crystal	symmetry	case	method	remark	static dielectric constant κ	experiment
Li2AgAsS4	I-42m	+1.5% biaxial strain in the (100) plane	r2SCAN	-	8	-
Bi4O7	P-1	+1% biaxial strain in the (001) plane	r2SCAN	-	36	-
Zn₄S₃Se	P4̄m2, no. 115	-	PBEsol	-	9	-
K₂PtSe₂ (potassium platinum selenide)	Cmc2₁, no. 36	keeping the K₂PtS₂ lattice	r2SCAN	-	8	-
BiNbO₄ (bismuth niobium oxide)	I4₁/a, no. 88	-	PBEsol	-	39	BiNbO4 (Pnna): static permittivity 41 (ceramic, sintered at 920 C with ZnO-B2O3 aid, microwave frequency)
Mg₂CdSe₃ (magnesium cadmium selenide)	Cmc2₁, no. 36	-	PBEsol	-	8	-
MgHgZn2TeSe3	Cm	-	PBEsol	doubtful	12	-
LaLu₃O₆ (lanthanum lutetium oxide)	R3, no. 146	keeping the LaY₃O₆ lattice	PBEsol	-	21	-
CsK₂InCl₆ (cesium potassium indium chloride)	R3, no. 146	(0001)-plane biaxial strain: -2%	PBEsol	-	6	-
LiAgAl₂Se₄ (lithium silver aluminum selenide)	I4̄2m, no. 121	-	r2SCAN	-	8	-
Ca₂MgCdO₄ (calcium magnesium cadmium oxide)	Cmmm, no. 65	-	PBEsol	-	20	-
orthorhombic LaScO3	Pnma	-1.2% uniaxial strain along [010]	r2SCAN+D3(BJ)-ATM	-	28	unstrained LaScO3 (Pnma): static permittivity 30 (298 K)
LiCd2AlO4	I-42m	-	PBEsol	-	9	-
Ca₂GeSe₄	Ama2, no. 40	keeping the Sr₂GeSe₄ lattice	PBEsol	-	16	-
K2TeSe3	Cc	on the lattice of K2TeS3	PBEsol	-	11	-
AgCd2AlSe4	I-4	at 2 GPa	PBEsol	doubtful	10	-